Q: What does PET-MAD-S 1.6 (machine-learned potential) give for tetragonal intermetallic Mg5PdGa in P4/mmm?
A: The stiffness matrix element C44 is 35.79 GPa, the ν (Hill average) is 0.269, the longitudinal acoustic velocity (polycrystalline average) is 4.906 km/s, the vt (polycrystal) is 2.758 km/s and the θD from elastic constants is 337.1 K.

Q: What does PET-OMAD-S (machine-learned potential) give for Cd3ZnSeTe3 in R3m?
A: The lowest ω_opt(Γ) (< 0 if imaginary) is 24.26 cm⁻¹, the average κL at 300 K is 3.801 W m⁻¹ K⁻¹, the lattice thermal conductivity perpendicular to the c axis at 300 K is 4.225 W m⁻¹ K⁻¹, the lattice thermal conductivity parallel to c (300 K) is 2.953 W m⁻¹ K⁻¹ and the isotopically pure lattice thermal conductivity κ_pure at 300 K, averaged over x, y and z is 3.853 W m⁻¹ K⁻¹.

Task: estimate the GW (G0W0 from r2SCAN) result for orthorhombic Ag2GeTe2Se in Cmc21.
Answer: calculated minimum direct band gap 0.612 eV

Q: What does SG4 give for orthorhombic potassium gallium hydride KGaH2 in Cmcm?
A: The electron effective mass is 0.13 m_e.

Q: What does PET-OMat-S (machine-learned potential) give for tetragonal intermetallic MoCuAl2 in P4/mmm?
A: The lowest ω_opt(Γ) (< 0 if imaginary) is 158.3 cm⁻¹.

Task: estimate the revTPSS result for orthorhombic KNbO3.
Answer: calculated bandgap energy 2.13 eV

Task: estimate the r2SCAN+D4 result for tetragonal beryllium cadmium sulfide BeCd4S5 in I-4 (at a pressure of 2 GPa) (remark: without LO-TO splitting).
Answer: highest-frequency Γ mode without LO–TO splitting 518 cm⁻¹

Q: What does PBEsol give for tetragonal Hg2SSe in P-4m2?
A: The mass per unit volume is 7.859 g/cm³, the mean distance to the closest neighbouring atom is 2.579 angstrom, the a is 4.244 angstrom, the c-axis length is 6.010 angstrom and the min. NN distance for Hg is 2.557 angstrom.

Q: What does PBEsol+DMFT give for NiAlAs in F-43m?
A: The maximum long-time d-shell magnetic moment in the paramagnetic phase is 0.033 Bohr magnetons, the largest instantaneous d-shell magnetic moment is 0.943 Bohr magnetons and the quasiparticle mass renormalisation is 1.091.

Q: What does PBEsol give for BaMnSO in P21/m (remark: doubtful: two programs disagree under PBEsol)?
A: The largest local magnetic moment (spin contribution) is 3.436 Bohr magnetons.

Task: estimate the TPSS result for FeSi in Pm-3m (+3% biaxial strain in the (001) plane).
Answer: average DOS within approximately ±0.2 eV of the Fermi level 0.347 states/eV per atom

Task: estimate the r2SCAN result for tetragonal FrRbK2OI2 in I4mm.
Answer: V/N 39.8 Å³ per atom

Q: What does PBEsol give for monoclinic Ag2CdGeS3Se in Cm?
A: The lowest ω_opt(Γ) (< 0 if imaginary) is 31.37 cm⁻¹.

Task: estimate the optPBE-vdW result for tetragonal BaO2 in I4/mmm.
Answer: calculated bandgap energy 2.53 eV

Q: What does r2SCAN give for orthorhombic In4GaAsSb4 in Imm2 (+1.2% isotropic strain within the (001) plane) (remark: without LO-TO splitting)?
A: The highest-frequency Γ mode without LO–TO splitting is 205 cm⁻¹.

Q: What does WC give for tetragonal intermetallic Mg2TiGa in P4/mmm?
A: The calculated bandgap energy is 0.00 eV.